## monoclinic MoY2O6
r2SCAN+U results
remark: without LO-TO splitting
highest phonon wavenumber at q = 0 (without LO–TO splitting): 874 cm⁻¹

## SrCa4O5 (C2/m)
r2SCANh results
remark: without LO-TO splitting
highest phonon wavenumber at q = 0 (without LO–TO splitting): 484 cm⁻¹